DFT results

formula; symmetry; system; method; remark; result
corundum-type Ti2O3; R-3c; Li substituting for Ti, 1 in 16; r²SCAN+rVV10; -; density of states within about 0.4 eV of the Fermi level 0.392 states/eV per atom
Ga2Ni2Sr; I4/mmm; -; PBEsol; -; bulk modulus 66 GPa
Se3Sr4Te; I4/mmm; -; TASK; -; calculated band gap 3.56 eV
Al3As4Ga2P; Imm2; -; HSE06; -; "lattice constant a 5.630 Å; lattice constant b 28.16 Å; lattice constant c 3.981 Å; density 4.101 g/cm³; mean distance to the nearest neighbour 2.431 Å; mean distance from As to its 4 nearest neighbours 2.449 Å"
Cd5Se2Te6Zn3; R3m; neutral vacant Te site (VTe) (site 1 of 6), 48-atom cell, μi = μi(pure element); HSE06; doubtful: it includes the strain energy of another functional's geometry; formation energy 2.48 eV
Pd3Rh3ScY5; Imm2; -; r²SCAN; -; "density 7.700 g/cm³; mean distance to the nearest neighbour 2.908 Å; lattice constant a 4.836 Å; lattice constant b 14.53 Å; lattice constant c 6.856 Å; mean distance from Sc to its 8 nearest neighbours 2.898 Å"
HfZn8; I4/mmm; neutral Zn vacancy (next to 2 Hf and 10 Zn), 27-atom cell; HSE06; -; density of states within about 0.4 eV of the Fermi level 0.291 states/eV per atom
ScTeZr; P4/nmm; -; PET-OMat-S (machine-learned potential); -; lowest optical phonon at the zone centre (negative if imaginary) 85.06 cm⁻¹